Computed values

Ba$_4$Au$_2$AsP [P2/m, No. 10], substitutional S impurity at the P site, 1 in 4 | HSE06 (remark: doubtful: it includes the strain energy of another functional's geometry) | substitution energy: -1.96 eV
Sc$_2$MnGe$_2$ [P4/mbm, No. 127], substitutional Cu impurity at the Mn site, 1 in 6 | r2SCAN+rVV10 (remark: not the ground state) | substitution energy: 0.38 eV
MgCd$_2$Zn$_5$O$_8$ [Pm, No. 6], neutral Zn vacancy (site 2 of 5), 32-atom cell, from the pure elements | r2SCAN+D3(BJ) (remark: doubtful: it includes the strain energy of another functional's geometry) | formation energy E$_f$: 6.02 eV
CsBH$_4$ (cesium tetrahydroborate) [F$\bar{4}$3m, No. 216], (001) surface, 14.4 Å film | PET-MAD-S 1.6 (machine-learned potential) | γ$_{surf}$: 0.13 J m-2